First-principles data

Q: What does DFT-r2SCAN give for a V_Hf[0] center (4-fold site) in HfSnS₃Te [Cm] (simulation box of 24 atoms) (remark: doubtful: the average over energy may be far from the value at the Fermi level itself, and can even change the other way)?
A: The density of states within about 0.4 eV of the Fermi level is 0.054 states/eV per atom.

Task: estimate the GW (G0W0@r²SCAN) result for a Ni_Cu center in chalcopyrite copper aluminium diselenide (10% Ni doping).
Answer: computed widest gap near the Fermi level 1.075 eV and computed gap between filled and empty levels 1.075 eV
In the lab, undoped CuAlSe2 (I-42d) shows a band gap of 2.7 eV.

Q: What does DFT-HSE06 give for a (001) surface slab of Mg₄PdBi (thickness ≈ 10 Å, indices referred to the ordered cell) (remark: doubtful: this k-mesh is coarse for a metal)?
A: The work function is 3.70 eV.

Q: What does PET-MAD-S 1.6+D3(BJ) (machine-learned potential) give for a (100)-oriented surface of indium(III) sulfide [Imm2] (film 11.8 angstroms in thickness)?
A: The surface energy is 0.55 J/m².

Task: estimate the DFT-PBEsol result for a V_In[0] center (site 1 of 2) in La₂YIn₃Te₆ [C2/m] (36-atom supercell, referenced to the pure elements) (remark: doubtful).
Answer: formation energy 0.27 eV

Q: What does PET-OMat-S (machine-learned potential) give for MoAl₄ [I4/m]?
A: The formation energy is -0.24 eV per atom.

Q: What does DFT-PBEsol give for an Al_As center in Fe₃As [Pm-3n] (1 out of 8) (remark: doubtful)?
A: The net spin moment of the cell is 54.08 μB.

Task: estimate the r²SCAN+D3(BJ) result for P substituting for Te (site 2 of 3) in Sb4Te3 [C2/m] (1 in 18).
Answer: lattice constant a 7.387 Å, lattice constant b 4.256 Å, lattice constant c 28.26 Å, mean distance from the doped site to its 3 nearest neighbours 2.631 Å and change in volume per atom -1.433 %